At the CCSD(T)//ωB97X-D3(BJ) level, the gas-phase ion-pair formation e⁻ + Mo(EtCp)H2 → MoH2⁺ (rearranged) + EtCp⁻ + e⁻ (remark: not checked against measurements) shows a thermochemical threshold Eth(0 K) of 8.91 eV.
At the r2SCAN+rVV10 level, the reaction BCl3 → BCl2* + Cl* (dissociative adsorption) on Ta(110) surface, no adsorbates or surface termination groups (1.23 nm² supercell) shows a Bader charge of the reacting B atom at the transition state of 0.79 e and a Bader charge of the reacting Cl atom at the transition state of -0.62 e.
At the TASK on r2SCAN geometries level, Si-substituted AlP (F-43m, 3.12% Si occupancy on the Al site, 7.6×10²⁰ cm⁻³) (periodically doped with neutral impurities, r2SCAN cell parameters from before doping, excluding SOC) (remark: the same calculation in HSE06 missed its lab check) shows an optical effective mass m*_opt from rigidly filling the undoped host's conduction band with as many electrons of 0.405 m0 and a rigid-band unscreened plasma energy of the pristine host at equal electron density of 1.61 eV.
At the r2SCAN+rVV10 level, a surface Hf atom (bonded to 6 O; 1.7 Å below the adsorbate-free surface's top heavy atom) beside adsorbed atomic O on aminated monoclinic HfO2(001), with 3.8 bridging NH2 and 3.8 bridging OH per nm² (coverage 0.95 per nm²) (remark: the surface is metastable, as it has a lower form; at best metastable, as a reacted form is lower; a bond of the surface opens) shows a shortest Hf–O bond length of 2.00 Å and a maximum Hf–O bond length of 2.23 Å.
According to ωB97M-V/C-PCM//B3LYP-D4, the reaction H2O2(aq) + Si(OH)3(Ge(GeH3)3)(aq) → H2O(aq) + Si(OH)3(OGe(GeH3)3)(aq) (undissociated species, c = 1 mol/L, pure H2O as implicit solvent only) (remark: checked against only a few measurements) has a reaction free energy at 25 °C of -444.2 kJ/mol.
According to r2SCAN+rVV10//rev-vdW-DF2, the reaction NH3* → NH2* + H* on Si-terminated NbSi2(10-12) precovered with 5.9 N per nm² (1.53 nm² cell) (remark: the same calculation in rev-vdW-DF2 missed its lab check on clean surfaces' barriers; the layer has a lower arrangement that the search missed; the surface itself rearranges; counts from the reactant's rearranged layer; the top may be too high, as its layer is in a higher form than the reactant's) has a ΔEa,app (covered − clean), with gas-phase reference states of -0.22 eV.
At the r2SCAN with HSE06 band edges level, silicon on the arsenic site (Si_As) in InAl3As4 (space group P-43m, No. 215) (ordered phase of the alloy, optimal growth conditions for incorporation, chemical potentials of 0 eV (Si) and -0.78 eV (As) relative to their elemental references) (remark: the defect may not keep this charge in a larger cell; not checked against measurements) shows a formation energy in the +2 charge state with the Fermi level at the valence band maximum of 2.64 eV and a formation energy in the +1 charge state with the Fermi level at the valence band maximum of 1.99 eV.
At the dielectric-dependent r2SCAN hybrid on r2SCAN geometries level, substitutional Cr on the Si site at the Si-core 90° Shockley partial in the basal plane of SiC (space group P6_3mc, No. 186) (4H polytype, Burgers vector 1/3⟨1-100⟩, line along ⟨11-20⟩, glide plane (0001), core structure: glide set, with the single-period reconstruction, one defect per 12.3 Å of line) (remark: the same calculation in r2SCAN missed its lab check in Si) shows a segregation energy to the dislocation for charge state 0, sign chosen so that positive means attraction of 1.04 eV.
According to RPBE//rev-vdW-DF2, the reaction POF3* → PF3* + O* on Rh(100) (remark: not checked against measurements) has a reaction energy with each species adsorbed separately of -0.58 eV.
According to DFT (r2SCAN), the beryllium–carbon complex (Be_Ga–C_O) in monoclinic Ga2O3 (lowest-energy structure taken separately for each charge) (remark: the pair may not be bound; not checked against measurements) has a lowest eigenvalue of the elastic dipole tensor in charge state -1, with the Fermi level at the VBM (positive for lattice expansion) of -13.4 eV, an intermediate principal component of the defect elastic dipole in charge state -1, Fermi energy at the valence-band maximum, positive for a defect that expands the host of 2.7 eV and an elastic dipole tensor, max. principal value (q = -1, EF at VBM, > 0 for expansion) of 4.5 eV.
At the rev-vdW-DF2//r2SCAN+rVV10 level, the reaction AsH2C(CH3)3(g) + CH3* → AsHC(CH3)3* + CH4(g) (exchange with a surface group; the molecule's H atom bonds to the surface group's C atom, and the rest of the molecule stays on the surface) at a surface Ga atom on otherwise clean GaAs(111)A-2×2 (a neighbouring As bears H, 1.66 nm² cell) (remark: not checked against measurements) shows an E_ads before reaction (negative = bound) of -0.73 eV, an E(separated products) − E(separated reactants) of -1.01 eV, an energy of reaction from isolated reactants to adsorbed products, before any product desorbs of -1.16 eV and a desorption energy of the gaseous product of 0.15 eV.
According to DFT (r2SCAN), a freestanding 1.32-nm-diameter nanowire oriented along the [100] direction of ZrSi2 (space group Cmcm, No. 63) (wire stoichiometry Zr10Si20, 30 atoms in the 1D unit cell, temperature 300 K, axial current flow) (remark: not checked against measurements; partly reconstructed from the ideal cut) has a ballistic Landauer conductance of 3.99 G₀, a ballistic conductance normalised to cross-sectional area of 0.227 ×10¹⁵ S/m², a ratio of ballistic conductance per cross-sectional area to that of the bulk of 0.684 and a conductivity relative to bulk at the same constant relaxation time of 0.253.
According to rev-vdW-DF2, the transition state for N diffusion into Al/Ni-terminated NiAl(110) (N overlayer of 10.0 nm⁻² (7/cell), least-bound adatom between its lowest-energy sites at depth ≤ 2.15 Å and at 2.15–4.3 Å, the rest remaining on the surface) (remark: the layer reconstructs the surface, and other reconstructions may be lower) has a N vib. freq. (fixed host, lower of 2 modes ⊥ to path) of 548 cm-1 and a frequency ν of the stiffer of the two N vibrations perpendicular to the diffusion path, host held fixed of 677 cm-1.
According to r2SCAN-D4/SMD//B3LYP-D4, aqueous F⁻-induced Si–Si bond cleavage in SiH3–SiH3, a cluster model for silicon (explicit solvation by 2 further H2O, 1 mol dm⁻³ etchant, by an associative mechanism) (remark: this method missed its lab check; no saddle was found, so a constrained structure stands in for it) has a G(TS3, Si-O forming) − G(separated reactants) at 25 °C of 79.5 kJ/mol.
At the RPBE//rev-vdW-DF2 level, the dissociation of SiH3N(C(CH3)(NCH(CH3)2))(CH(CH3)2)* into iPr-amd* and SiH3* on Ni-terminated δ-Ni2Si(100) (b < a < c setting) (iPr-amd: N,N'-diisopropylacetamidinate) (remark: a lower, chelated state may have been missed; it probably has a faster way to split) shows an ETS − EIS, with the adsorbed reactant as initial state of 1.21 eV.
According to TASK on r2SCAN geometries, W_Mg-doped MgZnO2 (Pmc2_1, 3.12% of Mg sites, 6.6×10^20 cm^-3) (ordered alloy, neutral dopants (periodic supercell), pristine r2SCAN lattice, site symmetry Cs, spin-orbit coupling excluded) (remark: not checked against measurements; another form is close in energy, and other methods may prefer it) has an rms electron–impurity matrix element times supercell volume at momentum transfer 0.56 Å⁻¹, 0.78 eV from the band edge of 140 eV Å³.
At the LC-ωPBE-D3(BJ)/SMD//B3LYP-D4 level, the wet-etch step in which H3PO4 in water breaks the Ge-O bond of the GeO2 cluster model Ge(OGeH3)2(OH)-OGeH3 (explicit solvation by 3 further H2O, 1 mol dm⁻³ etchant, by an associative mechanism) (remark: this method missed its lab check) shows a complexation free energy at 25 °C (reactant complex minus separated reactants) of 1.6 kJ/mol, a ΔG of TS1 for Ge-O bond formation at 25 °C with respect to the separate reactants of 29.6 kJ/mol, a ΔG for forming the first intermediate, an adduct, from the separate reactants at 25 °C of 22.5 kJ/mol, a free energy of the second transition state (2 hydrogen transfers) with respect to the isolated reactants at 25 °C of 38.3 kJ/mol, a free energy of intermediate 2 (an adduct) with respect to the isolated reactants at 25 °C of 17.3 kJ/mol and a free energy of the third transition state (Ge-O bond breaking) with respect to the isolated reactants at 25 °C of 36.1 kJ/mol.
According to DFT (r2SCAN), an Sb atom dissolved interstitially in amorphous Ta50N32O18 (initial guess: largest voids, structure relaxed, mean across sites) (remark: a learned potential made the glass) has a Bader partial charge of antimony at rest, not at the saddle point of -0.64 e, a VB(Sb), relaxed site of 27.9 Å³, a Sb magnetic moment at the energy minimum of 0 μ_B and a distance from Sb to its nearest neighbor at rest of 2.69 Å.
At the r2SCAN-D4/SMD//B3LYP-D4 level, the oxidation of the Si–Ge bond in the SiGe cluster model SiH(GeH3)2-GeH3 by H2SO5 in aqueous solution (one-step oxidation by 1 molar preassociated etchant with 3 added explicit waters) (remark: this method missed its lab check) shows a complexation free energy at 25 °C (reactant complex minus separated reactants) of 35.5 kJ/mol, a Gibbs energy barrier ΔG‡ from separated reactants, new Si-O and Ge-O bonds, cleaved Si-Ge and O-O bonds and 2 H transfers, 25 °C of 99.5 kJ/mol and a Gibbs free energy change from the separated reactants to the product complex at 25 °C of -380.3 kJ/mol.
According to G0W0@ωB97X-D3(BJ)//ωB97X-D3(BJ), gaseous WS3 (name: tungsten trisulfide) (remark: not checked against measurements) has a binding energy of occupied level 7, counted from the highest, with levels of like energy grouped of 20.8 eV and a binding energy of occupied level 8, counted from the highest, with levels of like energy grouped of 21.2 eV.
At the PBEsol on r2SCAN geometries level, an In atom occupying an Hf site in amorphous Hf41Si11N48 (unweighted average over sites) (remark: not checked against measurements; a learned potential made the glass; other atoms move most in some hops; some hops end in hardly any well; sites were chosen for an easy hop of the host's atom) shows a migration barrier into a neighboring Hf vacancy of 0.39 eV.
According to r2SCAN + harmonic transition-state theory, oxygen diffusing interstitially in Nb4N3 (space group I4/mmm, No. 139) (O on the N site with that N atom displaced, fastest direction, in the (001) plane, 1 bar O2, dilute limit, no compound formation) (remark: not checked against measurements; the lowest interstitial has a host atom off its site, which may take a high barrier to reach; in the undisturbed crystal it would dissolve less, bind to vacancies more strongly and perhaps move faster; one saddle of the network is mostly a move of host atoms, with an assumed prefactor; a lower path may have been missed; reaching this path from the most stable site may cost more; beyond the dilute limit, so only a formal value) has a log10 permeability in atoms/(m·s) at 100 °C of 8.5, a log10 permeability in atoms/(m·s) at 400 °C of 12.8 and a log10 permeability in atoms/(m·s) at 800 °C of 14.8.
At the DFT (r2SCAN) level, Ag diffusion along the coincident-site Rh(111)/Al2O3(0001) heterointerface (Al-terminated α-Al2O3) (periodic interface cell with 3:1 surface cells, 30° between the lattices, Al2O3 strain -2.2% × -2.2%) (remark: this method missed its lab check; an idealized interface; the cell's two interfaces act on each other across the thin layer) shows a relative energy of substitutional Ag, referenced to the most stable Ag state there of 0.00 eV and an energy of substitutional Ag paired with an Rh-site vacancy, relative to the lowest-energy Ag state there of 0.30 eV.
At the DFT (r2SCAN) level, the tin–lithium complex (Sn_Ge–Li_i) in Ge (at the measured lattice, charge +1, atom: Sn with 4 Ge at 2.57 to 2.63 Å and 1 Li at 2.89 Å, part of the defect) shows a ground-state partial charge on tin from Bader analysis of 0.24 e.
At the r2SCAN+rVV10//rev-vdW-DF2 level, the reaction CO2* → CO* + O* on Si-terminated NiSi2(111) precovered with 7.8 CO per nm² (1.15 nm² cell) (remark: the same calculation in rev-vdW-DF2 missed its lab check on clean surfaces' barriers; the layer has a lower arrangement that the search missed; the barrier may be too high, as the path starts above the reactants' lowest state; the surface itself rearranges; the layer rearranges into a higher form than its reference, and a lower one may exist; the layer is metastable) shows a ΔEa,app (covered − clean), with gas-phase reference states of 0.24 eV.
At the optB88-vdW//rev-vdW-DF2 level, AlFI2* dissociation to AlFI* + I* on the (110) face of Al-terminated D0₂₃ (ZrAl3-type) ZrAl3 (remark: this method puts whole depositions too far uphill) shows a reaction energy with each species adsorbed separately of 0.03 eV.
At the ωB97M-V/SMD//B3LYP-D4 level, hydrolytic cleavage of the aluminum–nitrogen bond of the AlN model compound Al(OH)2(H2O)-NH2 by H3O⁺ in aqueous acid (hydrolytic pathway, 1 M etchant, 3 added explicit waters) (remark: this method missed its lab check; the metal has fewer neighbors than in many solids, so may react far more easily than its film; the metal may hold too few waters; ωB97M-V's barriers on metals are below measured ones) shows a ΔG‡ at 25 °C (maximum rise in G from the reactants or any prior minimum) of 38.4 kJ/mol and a log10 of the per-bond transition state theory rate in s⁻¹ at 25 °C in 1 M etchant of 6.1.
According to r2SCAN on r2SCAN+rVV10 geometries, the reaction Al-N + NH3 → Al-NH2 + H-N of one molecule with one Al-N bond in Al3O3N (amorphous) (for a single site chosen for its low-energy transition state, bond length 2.04 Å, the Al under attack bound to 1 O and 3 N and the departing N to 4 Al, Al–N–Al angles to the bond 107°, 110° and 112°) (remark: the same calculation in r2SCAN+rVV10 missed its lab check on reaction energies; a learned potential made the glass; other bonds change too; the search is unsure in glasses with a metal) has a product-state energy with the free molecule plus empty glass as the zero of energy (negative = more stable) of 0.38 eV.
According to DFT (r2SCAN), the silicon–silicon complex (Si_Y–Si_Y) in cubic Y2O3 (space group Ia-3, No. 206) (charge +2, C1 symmetry, atom: one of the defect's two Si, with 4 O as neighbours) has a largest principal self-force constant with all other atoms frozen of 37.4 eV/Å², a second-largest eigenvalue of the single-atom Hessian (all other atoms frozen) of 36.4 eV/Å² and a self-force constant along the softest principal axis with the rest of the lattice frozen of 32.0 eV/Å².
At the PBEsol on HSE06 geometries level, the calcium–zinc complex (Ca_Ga–Zn_Ga) in GaN (Q = -1, S = 1/2, point group ~Cs) shows a net spin magnetization summed over all Ca sites of 0.04 electrons, a net spin magnetization summed over all Ga sites of 0.00 electrons, a net spin magnetization summed over all N sites of 0.93 electrons and a net spin magnetization summed over all Zn sites of 0.03 electrons.
At the DD-r2SCAN level, cobalt on the magnesium site (Co_Mg) in MgO (total magnetic moment 0 μB for q = +1 and 1 μB for q = 0, metastable configuration at q = 0) (remark: the spin is unsure; a lower electronic state was found; a real capture probably passes through an excited state; from an extrapolated curve; such barriers missed their lab check, and real ones can be far lower) shows a classical e⁻ capture barrier (CCD curve crossing, q_initial = +1) of 1.87 eV.
At the rev-vdW-DF2 level, an adsorbed Sb monomer on fully F-capped Si(111) (one F per topmost Si) (remark: the same calculation in r2SCAN+rVV10 missed its lab check on barriers; the adatom is metastable, as it's lower once it enters or rearranges the surface; an idealized termination) shows a lowest hopping diffusion barrier of 0.012 eV.